Relaxed structures from a DFT study of the reaction SiCl4* → SiCl3* + Cl* on Si-terminated Mo3Si(110) precovered with 5.9 Si per nm²

They can include metastable forms and reference structures, such as a clean host or a free molecule. Learned potentials proposed many of the starting structures, and made any amorphous part.

A slab (Mo48Si32), relaxed in rev-vdW-DF2 with the first 32 atoms held:
80
Lattice="11.9807 0 0 -3.9936 11.2955 0 0 0 27.5" pbc="T T F"
Si 5.99 0 6
Si 9.984 1.412 6
Si 1.997 2.824 6
Si 5.99 4.236 6
Si -1.997 5.648 6
Si 1.997 7.06 6
Si 5.99 8.472 6
Si -1.997 9.884 6
Mo 0.499 0.706 6.865
Mo 3.494 0.706 6.865
Mo -0.499 3.53 6.865
Mo 8.486 3.53 6.865
Mo 4.493 6.354 6.865
Mo 7.488 6.354 6.865
Mo 0.499 9.178 6.865
Mo 3.494 9.178 6.865
Mo 7.987 0.706 7.729
Mo 5.99 2.118 7.729
Mo 3.994 3.53 7.729
Mo 1.997 4.942 7.729
Mo 0 6.354 7.729
Mo -1.997 7.766 7.729
Mo 7.987 9.178 7.729
Mo 5.99 10.589 7.729
Mo 1.498 2.118 8.594
Mo 10.483 2.118 8.594
Mo 6.489 4.942 8.594
Mo 9.485 4.942 8.594
Mo 2.496 7.766 8.594
Mo 5.491 7.766 8.594
Mo -1.498 10.589 8.594
Mo 1.498 10.589 8.594
Si 0.006 0.009 9.448
Si 3.988 1.403 9.448
Si 7.993 2.832 9.448
Si -0.006 4.227 9.448
Si 3.999 5.656 9.448
Si 7.981 7.051 9.448
Si 0.006 8.48 9.448
Si 3.988 9.875 9.448
Mo 9.448 0.654 10.304
Mo 6.527 0.758 10.304
Mo 5.455 3.478 10.304
Mo 2.533 3.581 10.304
Mo 1.461 6.302 10.303
Mo -1.461 6.405 10.304
Mo -2.533 9.126 10.304
Mo 6.527 9.229 10.304
Mo 1.997 0.706 11.139
Mo 0 2.118 11.14
Mo 9.984 3.53 11.139
Mo 7.987 4.942 11.139
Mo 5.99 6.353 11.139
Mo 3.994 7.766 11.14
Mo 1.997 9.178 11.139
Mo 0 10.59 11.139
Mo 4.447 2.054 12.091
Mo 7.533 2.182 12.091
Mo 0.454 4.877 12.09
Mo 3.539 5.007 12.09
Mo 8.441 7.702 12.091
Mo -0.455 7.83 12.091
Mo 4.448 10.525 12.092
Mo 7.533 10.655 12.091
Si 6.065 0.105 12.762
Si 9.909 1.308 12.763
Si 2.071 2.928 12.763
Si 5.915 4.131 12.763
Si -1.921 5.753 12.763
Si 1.922 6.956 12.762
Si 6.065 8.575 12.764
Si -2.073 9.779 12.763
Si 3.282 0.4 13.627
Si 0.72 1.007 13.627
Si -0.721 3.23 13.626
Si 8.699 3.836 13.627
Si 7.277 6.047 13.627
Si 4.713 6.654 13.627
Si 3.273 8.877 13.627
Si 0.712 9.482 13.626
